Simulation summary

formula  symmetry  theory  remark  ΔH<sub>mix</sub> relative to BeO (P42/mnm) and BeS (P42/mnm) [meV atom⁻¹]
Be4S3O  Amm2  MACE-MPA-0 (machine-learned potential)  doubtful: the cell and its end members may not have kept one structure  181.6